YScAlN3 [#15] by PET-MAD-S 1.6 (machine-learned potential) → speed of sound (shear waves, polycrystal) 5.166 km/s, Debye temperature from elastic constants 750.2 K
B2AlP2Sb [#156] by DFT (PBE) → speed of sound (shear waves, polycrystal) 4.311 km/s, Debye temperature from elastic constants 551.9 K
CuRhAl [#47] by DFT (PBEsol) → speed of sound (shear waves, polycrystal) 2.796 km/s, Debye temperature from elastic constants 372.6 K
TaW [#65] by r2SCAN meta-GGA → speed of sound (shear waves, polycrystal) 2.013 km/s, Debye temperature from elastic constants 263.5 K
Ga6P2AsSb3 [Pmm2] by r2SCAN meta-GGA → speed of sound (shear waves, polycrystal) 2.856 km/s, Debye temperature from elastic constants 323.4 K
Zn4Te2SSe [#5], C2 order by Stillinger-Weber (force field) → speed of sound (shear waves, polycrystal) 2.507 km/s, Debye temperature from elastic constants 286.3 K
In2Al2P3As [#6], on the lattice of In2Al2P3Sb by DFT (PBEsol) → speed of sound (shear waves, polycrystal) 3.073 km/s, Debye temperature from elastic constants 347.4 K
CuNiAl [Pmmm] by DFT (PBEsol) → speed of sound (shear waves, polycrystal) 3.005 km/s, Debye temperature from elastic constants 416.1 K